[DFT (PBEsol)] face-centered cubic platinum, neutral point defect V_Pt, 27 atoms per supercell: mean outward relaxation of the nearest neighbours around the defect = -0.059 angstrom, displacement d_max of the most displaced host atom = 0.059 angstrom
[DFT (PBEsol)] CuPt-ordered Ga2PAs (space group R3m, #160), neutral point defect V_P, 28 atoms per supercell: mean outward relaxation of the nearest neighbours around the defect = -0.223 angstrom, displacement d_max of the most displaced host atom = 0.739 angstrom
[DFT (PBEsol)] orthorhombic Ti3NbSi4 (space group Pmmm, #47), neutral point defect V_Si (site 2 of 2), 32 atoms per supercell: mean outward relaxation of the nearest neighbours around the defect = -0.028 angstrom, displacement d_max of the most displaced host atom = 0.109 angstrom
[DFT (PBE)] rhombohedral SnCaRb2Cl6 (space group R3, #146), neutral point defect V_Rb (site 1 of 2), 30 atoms per supercell: mean outward relaxation of the nearest neighbours around the defect = 0.124 angstrom, displacement d_max of the most displaced host atom = 0.266 angstrom
[PBE+D3(BJ)] monoclinic Mo4Se7Te (space group Pm, #6), neutral point defect V_Se (site 5 of 7), 24 atoms per supercell: mean outward relaxation of the nearest neighbours around the defect = -0.043 angstrom, displacement d_max of the most displaced host atom = 0.051 angstrom
[DFT (r2SCAN)] B1 barium sulphide, neutral point defect V_Ba, 32 atoms per supercell: mean outward relaxation of the nearest neighbours around the defect = 0.165 angstrom, displacement d_max of the most displaced host atom = 0.165 angstrom
[DFT (PBE)] cubic LiBe2 (space group Fd-3m, #227), neutral point defect V_Be, 48 atoms per supercell: mean outward relaxation of the nearest neighbours around the defect = 0.026 angstrom, displacement d_max of the most displaced host atom = 0.045 angstrom
[DFT (PBE)] CdZn5S6 (space group P3m1), neutral S vacancy (site 1 of 6), 36-atom cell: mean outward relaxation of the nearest neighbours around the defect = -0.086 angstrom, displacement d_max of the most displaced host atom = 0.746 angstrom
[DFT (PBEsol)] tetragonal VNbO4 (space group I41md, #109), neutral point defect v_Nb, 36 atoms per supercell: mean outward relaxation of the nearest neighbours around the defect = 0.137 angstrom, displacement d_max of the most displaced host atom = 0.315 angstrom
[DFT (PBE)] tetragonal TiZr3N4 (space group P4/mmm, #123), neutral point defect V_Zr (site 1 of 2), biaxial ε_∥ = +0.75% on (001), 32 atoms/cell: mean outward relaxation of the nearest neighbours around the defect = 0.088 angstrom, displacement d_max of the most displaced host atom = 0.113 angstrom
[DFT (PBEsol)] orthorhombic AlIn2N3 (space group Imm2, #44), neutral point defect Al_In, 30 atoms per supercell: mean outward relaxation of the nearest neighbours around the defect = -0.210 angstrom, displacement d_max of the most displaced host atom = 0.222 angstrom
[DFT (PBEsol)] delafossite CuRhO2 (space group R-3m), neutral Cu vacancy, under +3% of biaxial strain in the (0001) plane, 28-atom cell: mean outward relaxation of the nearest neighbours around the defect = 0.062 angstrom, displacement d_max of the most displaced host atom = 0.133 angstrom
[DFT (PBEsol)] monoclinic Zn3HgMgS5 (space group Cm, #8), neutral point defect Hg_Zn (site 1 of 3), 30 atoms per supercell: mean outward relaxation of the nearest neighbours around the defect = 0.176 angstrom, displacement d_max of the most displaced host atom = 0.186 angstrom
[DFT (PBEsol)] tetragonal Pd2MoTiSi4 (space group P4/mmm, #123), neutral point defect V_Ti, 32 atoms per supercell: mean outward relaxation of the nearest neighbours around the defect = -0.070 angstrom, displacement d_max of the most displaced host atom = 0.115 angstrom
[DFT (r2SCAN)] In3P2Sb (space group P2), neutral P vacancy (site 2 of 3), 24-atom cell: mean outward relaxation of the nearest neighbours around the defect = -0.229 angstrom, displacement d_max of the most displaced host atom = 0.518 angstrom
[DFT (PBE)] tetragonal GaAlSc2N4 (space group P4/mmm, #123), neutral point defect V_N (next to 1 Al, 1 Ga and 4 Sc), 32 atoms per supercell: mean outward relaxation of the nearest neighbours around the defect = 0.018 angstrom, displacement d_max of the most displaced host atom = 0.286 angstrom